Simulation summary

Compound	Space group	System	Theory	Result
Cu2SnTe3	Imm2	(100) surface, 4.3 Å film	PET-OMat-S (machine-learned potential)	surface formation energy 0.27 J/m^2
Al2PSb	Pmc21	(010) surface, 14.2 Å film	PET-OMat-S (machine-learned potential)	surface formation energy 0.54 J/m^2
tetragonal Mo4Ta5(110) slab	I4/mmm, #139	13.6 Å film	DFT-HSE06	electronic density of states near the Fermi level (within about 0.2 eV) 0.602 states/eV per atom
monoclinic ordered W0.5Mo0.5O3	Pm, #6	N dopant on an O site (N_O) (site 1 of 6), 1 in 24	PBE0@PBE	calculated gap between the highest occupied and lowest unoccupied levels 2.934 eV